First-principles data

YBiO4 (space group I41/amd), -2.4% biaxial strain in the (001) plane / r2SCAN-L / calculated energy band gap: 1.06 eV
AgAlScZn (space group F-43m) / HSE12 (remark: without LO-TO splitting) / highest optical phonon frequency at Γ: 241 cm-1
3R-AlCuO2, +2% uniaxial deformation along [0001] / r²SCAN / energy relative to the unstrained structure: 6.547 meV/atom / uniaxial stress σ (positive in tension): 10.77 GPa
AsBi2Ga2In2Sb (space group C2) / DFT-LDA / average DOS within approximately ±0.2 eV of the Fermi level: 0.057 states/eV per atom
CGaMnMo (space group P-3m1) / r2SCAN+SOC / magnetic moment: 0.60 Bohr magnetons per atom
C4H7BrINTe2 (space group Cc), at 9 GPa / MS-B86bl / average electron effective mass: 1.40 m0
Co8TiY3 (space group R3m) / PET-OMat-S (machine-learned potential) / average volume per atom: 14.5 Å³/atom
Mn2CuGa (space group P4/mmm) / GGA-PBEsol / average DOS within approximately ±0.2 eV of the Fermi level: 0.846 states/eV per atom / average electron speed at the Fermi level: 2.873 10⁵ m/s / electron spin polarization in an energy window around EF: -36.30 % / largest atomic spin magnetic moment: 2.720 Bohr magnetons / magnetocrystalline anisotropy energy E_MCA (positive favors an easy axis): 0.146 meV/atom / volumetric magnetocrystalline anisotropy Kmc (positive for easy axis, negative for easy plane): 1.891 MJ/m³
F5Ga2Pd (space group P4/mmm) / SevenNet-l3i5 (machine-learned potential) / ΔEf: -1.39 eV atom⁻¹
Ba2CuO3 (space group Immm), +1.2% biaxial strain parallel to (001) / r²SCAN / unit cell dimension a: 3.843 Å / b lattice parameter: 4.165 Å / lattice parameter c: 12.95 Å / density: 6.186 g/cm³ / average nearest-neighbor distance: 2.197 Å / shortest O–neighbor distance in the first coordination shell: 1.913 Å
C14N2H6SeO (space group P1) / rVV10 (remark: doubtful) / average electron effective mass: 0.52 m0
LiRhSe2 (space group P-3m1), at 4 GPa / HSE / calculated minimum direct band gap: 1.416 eV